GGA-PBEsol predicts that the neutral platinum vacancy (V$_{Pt}$) in Pt$_{2}$NiGe$_{4}$ (#166) (28-site supercell, all Δμ = 0 relative to the elemental phases) has an energy of formation of 1.7 eV.
GGA-PBEsol gives BaGa (100) (#139) (film thickness 11.0 Å) a γ$_{surf}$ of 0.7 J m⁻².